Calculated properties

formula  space group  case  theory  remark  result  experiment
Ba2AuSb  #123  -  hybrid DFT (HSE06)  -  density of states within about 0.2 eV of the Fermi energy 0.226 states/eV per atom; mean Fermi velocity ⟨v_F⟩ 7.123 10⁵ m/s  -
Ga7AlS8  P3m1  +1% uniaxial strain along [11-20], other dimensions held  rVV10  -  lowest ω_opt(Γ) (< 0 if imaginary) 14.95 cm⁻¹  -
Nb3VC2N2  #25  -  PET-OMat-S (machine-learned potential)  -  K_0 258 GPa  -
TaWSi2C4  #156  -  PET-OMAD-S (machine-learned potential)  -  lowest ω_opt(Γ) (< 0 if imaginary) 80.34 cm⁻¹  -
NbTi3Sb2P2  #156  -  DFT-PBEsol  without LO-TO splitting  ω_max(Γ) 431 cm⁻¹  -
CuTaN2  #141  -  DFT (r2SCAN)  -  enthalpy of formation -0.63 eV per atom  -
TlNaTeBr4Cl2  #5  -  DFT (r2SCAN)  -  harmonic average of the effective mass of holes over crystal directions 1.109 m_e  -
Nb5Fe  #65  lattice fixed to that of V5Fe  hybrid DFT (HSE06)  -  density of states within about 0.2 eV of the Fermi energy 0.458 states/eV per atom  -
KLi2F3  #71  under biaxial strain of +0.8% in the (010) plane  PET-MAD-S 1.6 (machine-learned potential)  -  average volume per atom 11.5 Å^3/atom  -
Sc2Pd2CuAu  Amm2  on the lattice of Sc2Pd2AgAu  DFT (r2SCAN)  -  lowest ω_opt(Γ) (< 0 if imaginary) 24.67 cm⁻¹  -
MnP  #63  -  rev-vdW-DF2  doubtful: it includes the strain energy of another functional's geometry  enthalpy of formation -0.28 eV per atom  MnP (Pnma): formation enthalpy = -27 kcal/mol (298 K)
In3AlSb2As2  #25  -  hybrid DFT (HSE06)  -  enthalpy of formation -0.30 eV per atom  -
InAl2N3  Cmc21  -  PET-OMAD-S (machine-learned potential)  -  K_0 173 GPa  -
MgPbF6  #148  -  r2SCAN+D3(BJ)  doubtful: it includes the strain energy of another functional's geometry  enthalpy of formation -2.79 eV per atom  -
Ni5PtCo2  #139  -  EAM (force field)  -  K_0 195 GPa  -
Pb3O4  #14  lattice fixed to that of Sn3O4  optB86b-vdW  -  calculated lowest direct bandgap 1.943 eV  -
SrBeSi2As4  #82  -  PBEsol+D3  doubtful: it relaxed to a cell whose proportions differ from the given one's by over 8%  enthalpy of formation -0.15 eV per atom  -
La2ZnTiO6  #148  -  DFT (r2SCAN)  -  unit-cell parameter a 5.623 Å; c-axis length 13.46 Å; theoretical density 6.585 g/cc; avg. NN distance r_NN 2.054 Å  -
Cu2In2SSe3  #5  -  HISS+SOC  -  harmonic average of the effective mass of holes over crystal directions 0.283 m_e  -
Nb6VZn  I4/mmm  -  DFT (LDA)  -  density of states within about 0.2 eV of the Fermi energy 1.232 states/eV per atom  -
InAl2GaN2Sb2  Pm  -  hybrid DFT (HSE06)  -  lowest ω_opt(Γ) (< 0 if imaginary) 54.53 cm⁻¹  -
Sr2Ni2Si5Ge  #38  at 2 GPa  hybrid DFT (HSE06)  -  average volume per atom 16.9 Å^3/atom  -
TaRuVN3  P3  -  DFT (r2SCAN)  -  enthalpy of formation -0.61 eV per atom  -
CaHfSb2  #160  -  DFT (r2SCAN)  -  average volume per atom 28.4 Å^3/atom  -
Fe8Co2InSn  #139  -  DFT-PBEsol  -  lowest ω_opt(Γ) (< 0 if imaginary) 113.7 cm⁻¹  -
SnHfO3  #160  under biaxial strain of -3% in the (0001) plane  DFT (r2SCAN)  -  lowest ω_opt(Γ) (< 0 if imaginary) 140.6 cm⁻¹; mean electronic dielectric constant ε_∞ 5.250; zero-frequency electronic refractive index (directional average) 2.291; Δn (n_e − n_o) -0.067  -
IrRh  #123  -  vdW-DF  -  average volume per atom 14.8 Å^3/atom  -
HfSnO4  #119  under biaxial strain of +0.8% in the (110) plane  DFT (r2SCAN)  -  lowest ω_opt(Γ) (< 0 if imaginary) 130.8 cm⁻¹; isotropic average of the lattice thermal conductivity tensor at 300 K 21.30 W/(m K); κ_L perpendicular to c at 300 K 25.75 W/(m K); lattice thermal conductivity parallel to c (300 K) 12.42 W/(m K); κ_l,avg (300 K, no isotope scattering) 21.58 W/(m K)  -
TiNi2  Fd-3m  -1.6% uniaxial strain along [001]  DFT-PBEsol  -  lowest ω_opt(Γ) (< 0 if imaginary) -41.06 cm⁻¹  -
Fe2CrCSn  P4/mmm  +1.5% uniaxial strain along [001]  r2SCAN+rVV10  -  density of states within about 0.2 eV of the Fermi energy 0.677 states/eV per atom; near-E_F spin polarization -15.69 %; largest local magnetic moment (spin contribution) 2.660 Bohr magnetons  -
Be2Si2P3Sb  #5  -  hybrid DFT (HSE06)  -  K_0 89 GPa  -
AgCuSb  #216  under biaxial strain of -4.5% in the (001) plane  BEEF-vdW  -  density of states within about 0.2 eV of the Fermi energy 0.373 states/eV per atom; mean Fermi velocity ⟨v_F⟩ 8.690 10⁵ m/s; mean in-plane stress σ_∥ (positive = tensile) -3.396 GPa  -